Relaxed structures from a DFT study of C on As's site at the Al core of the 30° Shockley partial in AlAs (F-43m)

They can include metastable forms and reference structures, such as a clean host or a free molecule. Learned potentials proposed many of the starting structures, and made any amorphous part.

The defect in the dipole's cell (Al288As287C, charge +3), relaxed in r2SCAN:
576
Lattice="21.4726 -19.6914 0.9582 20.3661 19.6914 -0.876 0 0 16.0645" pbc="T T T"
As 12.512 9.413 -0.37
Al 14.845 10.231 -0.262
Al 28.778 10.223 -0.316
As 14.868 12.707 -0.253
As 17.219 6.144 -0.2
As 24.193 6.135 -0.157
Al 19.543 6.954 -0.165
Al 26.497 6.962 -0.203
As 19.514 9.413 -0.192
As 26.468 9.41 -0.23
Al 21.834 10.225 -0.183
As 21.833 12.684 -0.161
Al 17.206 13.513 -0.177
Al 24.149 13.498 -0.187
As 21.957 2.858 -0.068
Al 17.291 3.688 -0.126
Al 24.259 3.683 -0.082
As 17.258 15.982 -0.106
As 24.167 15.956 -0.119
Al 19.601 16.809 -0.073
Al 15.245 0.416 0.048
Al 31.279 3.725 0.024
As 12.998 -0.461 0.129
As 19.781 -0.413 0.067
As 26.768 -0.416 0.11
Al 22.089 0.405 0.066
Al 29.026 0.494 0.125
As 24.597 -3.69 0.223
Al 19.91 -2.868 0.179
Al 13.02 -2.924 0.278
Al 26.916 -2.873 0.273
As 29.335 -6.962 0.4
As 31.674 -3.615 0.409
Al 10.748 -6.308 0.457
Al 31.66 -6.12 0.496
As 10.782 -3.898 0.463
As 8.409 -7.028 0.584
Al 6.103 -2.908 0.698
Al 34.002 -2.81 0.763
As 6.142 -0.434 0.836
Al 3.902 0.44 0.935
As 41.229 -0.416 1.026
As 34.161 -0.295 1.027
Al 38.933 0.432 1.067
As 4.228 2.882 1.19
Al 6.593 3.678 1.264
As 6.65 6.14 1.371
Al 34.173 3.697 1.475
As 34.549 6.142 1.49
Al 32.249 1.128 1.598
C 32.268 3.058 1.631
Al 8.998 6.921 1.557
Al 11.344 10.246 1.616
As 9.594 -0.616 1.749
As 11.442 2.815 1.665
As 13.708 6.136 1.714
Al 29.975 7.011 1.672
As 29.949 9.449 1.68
Al 13.766 3.675 1.791
As 27.675 6.158 1.792
Al 16.038 6.954 1.793
Al 23.024 6.953 1.847
As 16.02 9.419 1.758
As 22.994 9.408 1.823
Al 18.349 10.229 1.812
Al 25.307 10.224 1.785
As 18.361 12.694 1.831
As 25.299 12.677 1.806
As 18.467 2.864 1.907
As 25.425 2.862 1.934
Al 20.782 3.681 1.926
Al 27.709 3.706 1.873
As 20.711 6.137 1.854
Al 20.688 13.509 1.855
As 20.733 15.972 1.927
Al 23.058 16.803 1.915
Al 21.066 -15.977 2.141
As 16.319 -0.412 2.111
As 23.275 -0.422 2.086
As 30.326 -0.291 2.146
Al 11.786 0.4 2.055
Al 18.623 0.412 2.074
Al 25.568 0.414 2.087
As 18.737 -16.807 2.169
As 21.139 -13.52 2.23
Al 23.468 -12.703 2.245
As 21.088 -3.693 2.194
Al 16.446 -2.869 2.214
Al 23.402 -2.878 2.21
Al 16.496 -12.714 2.286
As 16.518 -10.255 2.319
As 23.496 -10.24 2.28
Al 18.835 -9.428 2.278
Al 25.825 -9.426 2.33
As 18.822 -6.97 2.267
As 25.83 -6.954 2.31
Al 14.187 -6.16 2.345
Al 21.139 -6.152 2.256
As 14.147 -3.703 2.306
As 28.151 -3.644 2.309
Al 28.159 -6.132 2.385
Al 9.565 -3.018 2.388
Al 30.482 -2.796 2.366
As 30.493 -10.287 2.476
Al 11.898 -9.438 2.457
As 11.885 -6.996 2.49
As 32.835 -6.956 2.526
Al 7.245 -6.215 2.604
Al 35.171 -6.151 2.695
As 7.255 -3.764 2.657
Al 7.492 0.409 2.726
As 35.211 -3.663 2.751
Al 37.575 -2.878 2.86
As 2.822 -0.424 2.949
As 37.729 -0.41 3.043
Al 0.534 0.424 2.989
Al 35.469 0.5 3.057
As 7.814 2.818 3.259
As 35.582 2.933 3.349
Al 31.299 3.694 3.293
Al 33.432 7.01 3.499
Al 10.188 3.582 3.607
As 10.18 6.068 3.594
As 31.151 6.137 3.619
As 12.511 9.41 3.646
Al 12.51 6.929 3.7
Al 28.785 10.241 3.699
As 14.95 2.856 3.84
As 28.975 2.931 3.831
As 17.213 6.137 3.817
Al 26.501 6.97 3.796
As 19.514 9.413 3.825
As 26.474 9.42 3.785
Al 14.843 10.232 3.751
Al 21.836 10.229 3.833
As 14.861 12.709 3.755
Al 17.2 13.509 3.837
Al 24.163 13.51 3.829
As 21.96 2.861 3.948
Al 17.28 3.677 3.894
Al 24.259 3.688 3.93
As 24.197 6.14 3.856
Al 19.538 6.952 3.853
As 21.844 12.691 3.855
As 17.249 15.977 3.905
As 24.212 15.974 3.896
Al 19.587 16.804 3.942
As 22.207 -16.81 4.14
As 19.814 -0.416 4.079
As 26.757 -0.415 4.116
Al 15.092 0.409 4.084
Al 22.109 0.409 4.079
Al 29.009 0.505 4.071
Al 17.561 -15.961 4.164
Al 24.546 -15.985 4.162
Al 19.983 -12.696 4.243
As 17.617 -3.694 4.218
As 24.596 -3.69 4.235
Al 19.922 -2.871 4.194
As 12.753 -0.428 4.191
As 17.659 -13.513 4.276
As 24.621 -13.526 4.255
Al 26.957 -12.718 4.326
As 20.001 -10.238 4.281
As 26.991 -10.25 4.35
Al 15.379 -9.424 4.338
Al 22.324 -9.423 4.284
As 15.359 -6.973 4.335
As 22.314 -6.963 4.271
Al 24.637 -6.153 4.302
Al 17.667 -6.149 4.276
Al 12.961 -2.882 4.299
Al 26.914 -2.872 4.281
As 13.072 -10.249 4.429
As 29.338 -6.96 4.414
As 31.692 -3.617 4.425
Al 29.325 -9.445 4.459
Al 10.692 -6.144 4.481
Al 31.663 -6.122 4.506
As 10.647 -3.656 4.494
As 8.4 -7 4.603
Al 6.174 -2.906 4.711
Al 34.053 -2.895 4.779
As 6.422 -0.439 4.805
Al 4.08 0.409 4.924
As 34.307 -0.423 5.046
As 41.185 -0.42 5.044
Al 38.903 0.434 5.077
As 4.255 2.865 5.196
Al 6.609 3.667 5.263
Al 34.584 3.781 5.436
As 6.657 6.133 5.374
As 32.252 3.05 5.548
As 34.588 6.218 5.501
Al 32.265 0.678 5.594
Al 9 6.92 5.566
Al 29.979 6.959 5.641
Al 11.342 10.243 5.631
As 11.398 2.786 5.707
As 13.696 6.117 5.735
As 29.958 9.409 5.673
Al 13.744 3.65 5.817
Al 27.747 3.716 5.828
As 27.672 6.158 5.798
Al 16.03 6.946 5.809
As 16.014 9.414 5.772
As 22.993 9.406 5.839
Al 18.346 10.226 5.828
Al 25.306 10.218 5.801
As 18.359 12.691 5.845
As 25.294 12.67 5.828
As 18.471 2.864 5.92
As 25.455 2.866 5.932
Al 20.784 3.681 5.941
As 20.713 6.137 5.869
Al 23.026 6.952 5.861
Al 20.687 13.509 5.868
As 20.734 15.972 5.935
Al 23.06 16.807 5.918
Al 21.045 -15.978 6.148
As 16.336 -0.42 6.064
As 23.278 -0.418 6.108
As 30.207 -0.405 6.143
Al 18.633 0.411 6.058
Al 25.572 0.418 6.099
As 18.705 -16.802 6.159
As 21.13 -13.522 6.243
As 21.092 -3.687 6.215
Al 16.445 -2.875 6.213
Al 23.406 -2.874 6.225
Al 16.535 -12.671 6.302
Al 23.459 -12.703 6.261
As 16.535 -10.223 6.341
As 23.488 -10.242 6.295
Al 18.851 -9.412 6.296
Al 25.817 -9.436 6.347
As 18.828 -6.957 6.288
As 25.816 -6.969 6.325
Al 14.19 -6.169 6.343
Al 21.145 -6.145 6.274
As 14.147 -3.714 6.283
As 28.117 -3.687 6.321
Al 11.661 0.387 6.274
Al 11.898 -9.452 6.432
As 11.886 -7.009 6.434
Al 28.143 -6.162 6.4
Al 30.444 -2.877 6.381
As 30.493 -10.289 6.488
As 32.834 -6.96 6.542
Al 7.24 -6.226 6.635
Al 9.538 -3.014 6.627
Al 35.177 -6.179 6.723
As 7.233 -3.779 6.713
As 35.23 -3.701 6.792
Al 37.587 -2.893 6.885
As 2.843 -0.416 6.898
Al 7.363 0.432 6.949
Al 0.545 0.424 6.964
As 37.757 -0.426 7.078
Al 35.505 0.476 7.094
As 9.539 -0.609 7.251
As 7.774 2.852 7.296
As 35.668 2.906 7.422
Al 33.445 7.032 7.529
Al 10.163 3.6 7.637
Al 31.099 3.799 7.636
As 10.17 6.08 7.612
As 31.133 6.221 7.667
Al 12.506 6.93 7.716
As 12.51 9.41 7.662
Al 28.786 10.204 7.703
As 17.219 6.146 7.833
Al 26.501 6.958 7.814
As 19.513 9.413 7.842
As 26.472 9.405 7.798
Al 14.846 10.224 7.771
As 14.869 12.697 7.782
Al 24.149 13.497 7.846
As 14.974 2.858 7.854
As 28.861 2.896 7.878
Al 17.293 3.689 7.909
Al 24.271 3.682 7.935
As 24.197 6.133 7.871
Al 19.543 6.954 7.869
Al 21.834 10.225 7.85
As 21.832 12.684 7.872
Al 17.206 13.506 7.857
As 17.263 15.973 7.929
As 24.165 15.956 7.915
As 21.966 2.859 7.959
Al 19.604 16.805 7.961
As 22.204 -16.81 8.142
As 19.782 -0.411 8.098
As 26.748 -0.428 8.132
Al 15.245 0.416 8.081
Al 22.09 0.406 8.095
Al 29.005 0.467 8.114
Al 17.624 -15.964 8.208
Al 24.548 -15.99 8.163
As 17.601 -3.684 8.235
Al 19.911 -2.867 8.209
As 12.998 -0.462 8.161
As 17.672 -13.512 8.294
As 24.62 -13.53 8.262
Al 19.992 -12.693 8.263
Al 26.96 -12.731 8.336
As 20.006 -10.237 8.299
Al 22.328 -9.425 8.302
As 22.314 -6.965 8.288
Al 24.636 -6.158 8.319
Al 17.659 -6.141 8.294
As 24.59 -3.695 8.252
Al 13.02 -2.926 8.31
Al 26.907 -2.887 8.299
As 26.99 -10.261 8.364
As 13.056 -10.217 8.445
Al 15.373 -9.41 8.356
As 15.345 -6.958 8.355
As 29.334 -6.972 8.431
As 31.684 -3.633 8.443
Al 29.324 -9.456 8.475
Al 10.748 -6.311 8.488
Al 31.661 -6.137 8.525
As 10.782 -3.9 8.496
As 8.413 -7.042 8.612
Al 6.102 -2.91 8.732
Al 34.045 -2.906 8.793
As 6.14 -0.436 8.87
Al 3.9 0.439 8.968
As 34.291 -0.422 9.058
As 41.238 -0.419 9.059
Al 38.945 0.427 9.102
As 4.22 2.882 9.221
Al 6.587 3.677 9.296
As 6.647 6.138 9.403
Al 34.593 3.798 9.462
As 34.595 6.225 9.519
Al 32.255 0.676 9.627
Al 8.995 6.917 9.59
Al 11.341 10.239 9.65
As 11.441 2.814 9.698
As 32.267 3.052 9.685
As 13.707 6.136 9.747
Al 29.963 6.996 9.703
As 29.953 9.435 9.71
As 9.592 -0.618 9.782
Al 13.766 3.675 9.823
As 27.668 6.158 9.824
Al 16.038 6.954 9.827
As 16.018 9.419 9.794
Al 18.348 10.228 9.846
Al 25.312 10.218 9.817
As 25.302 12.672 9.838
As 18.476 2.865 9.939
Al 27.702 3.716 9.894
As 20.716 6.136 9.886
Al 23.03 6.949 9.88
As 22.998 9.405 9.855
As 18.36 12.692 9.868
Al 20.687 13.508 9.889
Al 23.056 16.802 9.949
As 25.427 2.858 9.963
Al 20.795 3.68 9.96
As 20.732 15.971 9.963
As 16.321 -0.412 10.143
As 23.274 -0.422 10.118
Al 11.786 0.399 10.088
Al 18.626 0.413 10.106
Al 25.567 0.41 10.117
As 18.746 -16.81 10.201
Al 21.074 -15.981 10.173
As 21.088 -3.689 10.226
Al 16.447 -2.868 10.246
Al 23.401 -2.878 10.241
As 30.203 -0.414 10.174
As 21.138 -13.523 10.262
Al 16.546 -12.668 10.318
Al 23.466 -12.709 10.278
As 23.49 -10.247 10.313
Al 18.853 -9.411 10.31
As 18.828 -6.957 10.299
As 25.815 -6.973 10.341
Al 21.144 -6.146 10.288
As 14.147 -3.704 10.338
As 28.113 -3.692 10.339
As 16.536 -10.222 10.352
Al 25.818 -9.44 10.362
Al 14.187 -6.161 10.377
Al 28.141 -6.167 10.417
Al 9.565 -3.02 10.421
Al 30.441 -2.89 10.401
As 30.49 -10.292 10.509
Al 11.902 -9.446 10.488
As 11.886 -7.002 10.521
As 32.833 -6.965 10.562
Al 7.25 -6.226 10.635
Al 35.175 -6.178 10.74
As 7.256 -3.772 10.688
As 35.225 -3.699 10.808
Al 7.491 0.409 10.758
Al 37.584 -2.892 10.899
As 2.822 -0.424 10.983
Al 0.534 0.424 11.026
As 37.754 -0.423 11.084
Al 35.502 0.484 11.113
As 7.813 2.818 11.29
As 35.666 2.914 11.447
Al 10.186 3.582 11.639
As 10.179 6.068 11.627
Al 33.451 7.008 11.563
As 31.133 6.217 11.705
Al 12.509 6.928 11.733
As 12.51 9.41 11.681
Al 28.792 10.226 11.74
Al 31.101 3.797 11.774
As 17.215 6.136 11.85
Al 26.504 6.966 11.842
As 26.478 9.415 11.819
Al 14.843 10.23 11.791
As 14.861 12.707 11.806
As 14.951 2.856 11.871
As 28.86 2.892 11.915
Al 17.283 3.677 11.926
As 24.202 6.137 11.892
Al 19.54 6.951 11.885
As 19.515 9.412 11.857
Al 21.838 10.227 11.865
As 21.845 12.689 11.887
Al 17.2 13.508 11.875
Al 24.165 13.508 11.86
As 24.213 15.973 11.928
As 21.974 2.861 11.985
Al 24.278 3.685 11.976
As 17.247 15.976 11.95
Al 19.586 16.804 11.979
As 19.817 -0.415 12.112
Al 15.092 0.408 12.117
Al 22.114 0.409 12.115
Al 28.998 0.463 12.15
As 22.201 -16.81 12.182
Al 17.625 -15.962 12.231
Al 24.542 -15.987 12.198
Al 19.924 -2.87 12.227
As 12.753 -0.429 12.223
As 26.74 -0.43 12.151
As 17.671 -13.509 12.314
As 24.618 -13.528 12.29
Al 19.992 -12.693 12.28
As 20.004 -10.236 12.315
Al 22.326 -9.424 12.318
As 22.311 -6.964 12.304
Al 24.633 -6.16 12.336
Al 17.669 -6.146 12.31
As 17.618 -3.691 12.251
As 24.585 -3.697 12.269
Al 12.962 -2.883 12.331
Al 26.902 -2.889 12.317
Al 26.955 -12.721 12.36
As 26.988 -10.254 12.384
Al 15.382 -9.419 12.374
As 15.36 -6.97 12.369
As 29.334 -6.968 12.448
As 13.074 -10.25 12.463
Al 29.323 -9.451 12.493
Al 10.693 -6.148 12.514
Al 31.661 -6.132 12.542
As 10.648 -3.66 12.526
As 31.684 -3.629 12.461
As 8.404 -7.012 12.636
Al 6.175 -2.909 12.741
Al 34.045 -2.891 12.81
As 6.422 -0.44 12.837
Al 4.08 0.409 12.957
As 34.292 -0.412 13.077
As 41.186 -0.42 13.082
Al 38.905 0.437 13.127
As 4.256 2.865 13.23
Al 6.609 3.668 13.296
As 6.658 6.134 13.408
Al 34.584 3.781 13.509
As 34.589 6.218 13.558
Al 9.001 6.922 13.6
Al 32.263 0.689 13.672
As 11.399 2.786 13.738
As 29.956 9.417 13.734
Al 11.343 10.248 13.666
As 32.263 3.059 13.818
Al 13.744 3.65 13.848
As 13.696 6.117 13.767
As 27.671 6.158 13.848
Al 16.03 6.944 13.842
Al 29.975 6.969 13.754
As 16.016 9.412 13.807
Al 25.306 10.218 13.834
As 20.714 6.136 13.901
Al 23.027 6.951 13.896
As 22.994 9.405 13.871
Al 18.347 10.226 13.861
As 18.361 12.691 13.88
As 25.295 12.67 13.859
Al 20.689 13.509 13.9
Al 23.061 16.808 13.95
As 18.473 2.864 13.952
As 25.459 2.864 13.998
Al 20.786 3.681 13.973
Al 27.75 3.718 13.954
As 20.736 15.972 13.969
As 16.337 -0.42 14.097
As 23.281 -0.418 14.145
Al 18.633 0.411 14.091
Al 25.577 0.415 14.148
As 18.71 -16.803 14.242
Al 21.048 -15.978 14.202
As 21.092 -3.687 14.25
Al 16.445 -2.875 14.247
As 30.202 -0.404 14.196
As 21.131 -13.522 14.282
Al 16.536 -12.671 14.341
Al 23.459 -12.703 14.297
As 23.487 -10.242 14.33
Al 18.851 -9.412 14.33
As 18.828 -6.957 14.322
Al 21.145 -6.145 14.309
As 14.147 -3.713 14.316
Al 23.406 -2.875 14.262
Al 11.662 0.387 14.305
As 16.535 -10.223 14.376
Al 25.817 -9.436 14.381
As 25.814 -6.97 14.359
Al 14.19 -6.168 14.378
Al 28.141 -6.163 14.433
As 28.11 -3.689 14.355
Al 30.434 -2.875 14.414
As 30.493 -10.287 14.523
Al 11.898 -9.451 14.472
As 11.887 -7.009 14.467
As 32.833 -6.954 14.58
Al 7.241 -6.226 14.665
As 7.234 -3.779 14.743
Al 9.539 -3.015 14.658
Al 35.169 -6.153 14.764
As 35.207 -3.666 14.843
Al 37.572 -2.879 14.92
As 2.845 -0.416 14.931
Al 0.547 0.424 15.001
Al 7.364 0.433 14.979
As 37.73 -0.412 15.114
Al 35.478 0.514 15.159
As 9.54 -0.609 15.282
As 7.777 2.853 15.327
As 35.585 2.931 15.542
As 10.172 6.081 15.645
Al 33.426 7.032 15.594
Al 10.165 3.601 15.668
As 31.145 6.163 15.746
Al 12.507 6.932 15.748
As 14.973 2.858 15.884
As 28.952 2.922 15.967
As 22.213 -16.811 16.185
Al 24.554 -15.988 16.2
Al 17.559 -15.966 16.274
As 17.662 -13.516 16.334
As 24.624 -13.528 16.297
Al 19.984 -12.696 16.3
As 20.003 -10.239 16.333
Al 22.326 -9.424 16.337
As 22.316 -6.964 16.322
Al 17.658 -6.143 16.328
As 17.6 -3.686 16.269
Al 26.962 -12.727 16.37
As 26.992 -10.256 16.398
Al 15.37 -9.414 16.393
As 15.345 -6.961 16.389
Al 24.639 -6.152 16.354
As 13.054 -10.216 16.482
Al 29.325 -9.448 16.51
